Computed values

crystal	symmetry	system	theory	result
Ni<sub>4</sub>Cd<sub>3</sub>Ge<sub>3</sub>	No. 10	P = 10 GPa	DFT-PBEsol	longest distance from Cd to its first shell of neighbours 3.047 Å; change in volume -6.696 %
MgCdZn<sub>2</sub>O<sub>4</sub>	No. 8	(001)-plane biaxial strain: -1%	DFT-PBE	longest distance from Cd to its first shell of neighbours 2.200 Å; strain normal to the (001) plane 1.109 %
ordered Cd<sub>0.5</sub>Hg<sub>0.5</sub>Te	No. 26	uniaxially strained by +1.2% along [100]	DFT-r2SCAN	longest distance from Cd to its first shell of neighbours 2.847 Å; mean transverse strain -0.406 %
CdZnSSe	No. 8	(010)-plane biaxial strain: -1.5%	DFT-PBE	longest distance from Cd to its first shell of neighbours 2.663 Å; strain normal to the (010) plane 1.497 %
CdHg<sub>2</sub>Te<sub>3</sub>	No. 44	(001)-plane biaxial strain: +1.2%	DFT-PBEsol	longest distance from Cd to its first shell of neighbours 2.822 Å; strain normal to the (001) plane -1.695 %
MgZn<sub>3</sub>Cd<sub>2</sub>O<sub>6</sub>	No. 8	(100)-plane biaxial strain: -2%	DFT-PBE	longest distance from Cd to its first shell of neighbours 2.231 Å; strain normal to the (100) plane 2.328 %
Cd4SSeTe2	Pm	pressure: 1.5 GPa	DFT-PBE	longest distance from Cd to its first shell of neighbours 2.831 Å; change in volume -3.340 %
Cd<sub>3</sub>S<sub>2</sub>Se	No. 8	(100)-plane biaxial strain: -1.5%	DFT-PBEsol	longest distance from Cd to its first shell of neighbours 2.622 Å; strain normal to the (100) plane 1.844 %